Rh2CoAl, (11-20)-oriented slab, thickness ~8 Å, Ga replacing the outermost Al atoms by r2SCAN -> density of states within about 0.2 eV of the Fermi energy 0.881 states/eV per atom, spin polarization around the Fermi energy -0.74 %, highest spin magnetic moment among all atomic sites 1.987 μB
V5Ge (010) (Cmmm, No. 65), film thickness 18.4 Å by HSEsol+SOC (remark: doubtful: it includes the strain energy of another functional's geometry) -> surface energy per unit area 3.46 J m⁻²
HfTi5Ni4Zn2 (I4/mmm, No. 139) by r2SCAN -> ΔHf -0.30 eV atom⁻¹
Sr2FeAuO6 (11-20) (R-3, No. 148), film thickness 11.2 Å by PBEsol+DMFT (remark: not the ground state) -> largest lasting magnetic moment of any d shell in the paramagnetic regime 3.726 μB, largest instantaneous d-electron local moment 3.878 μB
BaPdO3 (10-10) (P6_3mc, No. 186), film thickness 4.9 Å by HISS -> ionization energy 5.33 eV
MnAgZn (P4/nmm), (110) surface, 5.9 Å film by optPBE-vdW -> density of states within about 0.2 eV of the Fermi energy 0.596 states/eV per atom
Nb3MoRu2 (110) (P4/mmm, No. 123), film thickness 6.7 Å by PET-OMat-S (machine-learned potential) -> surface energy per unit area 2.26 J m⁻²
ScGeO, (100)-oriented slab, slab thickness of about 7 Å, indexed in the ordered cell, Sc atoms nearest the surface replaced with Lu by HISS -> density of states within about 0.2 eV of the Fermi energy 0.303 states/eV per atom
Ag5BiTe6 (010) (C2/m, No. 12), film thickness 18.6 Å by HSE06 -> density of states within about 0.2 eV of the Fermi energy 0.482 states/eV per atom
Sr2AgO2Br (R-3m), (11-20) surface, 6.0 Å film by HSE12s -> electron affinity 1.62 eV
Bi2Sb2S3 (R-3m, No. 166), S_Sb^{0} center, 28-atom host supercell, chemical potentials taken from the elemental phases by LDA (remark: doubtful: it includes the strain energy of another functional's geometry) -> formation energy -0.05 eV
davemaoite (CaSiO3) (Pm-3m, No. 221), Ir_Ca center, sublattice concentration 1/7 by PBEsol -> total spin moment ms of the cell 3 μB, highest spin magnetic moment among all atomic sites 2.334 μB